HfZr2C3 in P-3m1 was studied in DFT (r2SCAN), where its ħΩ_p equals 3.4 eV, its rms electron speed at E_F equals 0.67 ×10⁶ m/s, its electron–phonon coupling-weighted log-average phonon energy ħω_log equals 40 meV, its Allen–Dynes root-mean-square phonon frequency ω_2 equals 50 meV, its EPC constant λ × second moment of the phonon energy ⟨ω²⟩ equals 490 meV² and its median phonon energy weighted by α²F(ω)/ω equals 55 meV.
GeS in Cmcm, #63 was studied in r²SCAN+rVV10 (remark: has imaginary modes; without LO-TO splitting), where its highest optical phonon frequency at Γ equals 299 cm^-1.
Sr7Ir4O15 in P21 was studied in DFT (r2SCAN), where its d_NN(Ir–O) equals 1.95 Å and its d_NN(Sr–O) equals 2.41 Å.
Within r²SCAN+U, Zn2Cr3O8 in P63mc, #186 (at a temperature of 600 K) is found to have a frequency at 50% cumulative lattice thermal conductivity of 75 cm^-1 and a frequency at 90% cumulative lattice thermal conductivity of 228 cm^-1.
Within r²SCAN+U, Ni2Te3O8 in C2/c is found to have a square root of the a-axis mean-square displacement of Ni at 298 K of 0.082 Å, a r.m.s. amplitude of vibration of nickel parallel to the b axis at 298 K of 0.079 Å, a u_rms of Ni along c at 298 K of 0.077 Å, a square root of the a-axis mean-square displacement of Te at 298 K of 0.080 Å, a r.m.s. amplitude of vibration of tellurium parallel to the b axis at 298 K of 0.082 Å and a u_rms of Te along c at 298 K of 0.077 Å.
Within DFT (r2SCAN), NbP2S8 in P-4n2 (at 300 K) is found to have a frequency at 50% cumulative lattice thermal conductivity of 38 cm^-1 and a frequency at 90% cumulative lattice thermal conductivity of 86 cm^-1.
Within hybrid DFT (HSE06), PbV2O6 in C2/m, #12 is found to have an optical dielectric constant of 4.77, a refractive index of 2.18, a refractive index anisotropy (Δn) of 0.115, a reflectivity below the band gap of 0.138 and an electronic polarizability volume of 16.4 Å³ per formula unit.
TlLuS2 in R-3m, #166 was studied in r²SCAN with spin–orbit coupling, where its undoped electrical conductivity over relaxation time at 900 K equals 0.0030 ×10¹⁸ per Ω m s.